Computed values

| crystal | space group | functional | result |
|---|---|---|---|
| GeTe6Ti | C2/m, No. 12 | r2SCAN+rVV10 | m_e* (DOS) 0.59 m0; effective density of states for electrons at T = 300 K 1.1e+19 cm⁻³; energy separation between the two lowest conduction bands 0.27 eV; hole effective mass m_p* 0.32 m0; effective hole mass for density of states calculations 1.5 m0; N_v at 300 K 4.8e+19 cm⁻³ |
| La4MgZn3 intermetallic | Pmmm, No. 47 | r²SCAN | formation energy from the elements -0.26 eV/atom |